DFT results

[HSE06@PBE] 3C-SiC (F-43m), +0.5% biaxial strain in the (111) plane: calculated minimum direct band gap = 5.715 eV [expt.: unstrained SiC (3C, F-43m): smallest direct gap 5.8 eV (X5v-X1c critical point transition, assigned with band calculation, reflectivity)]
[HSEsol] TiSi2O6 (C222), -1.6% uniaxial strain along [010]: calculated minimum direct band gap = 5.953 eV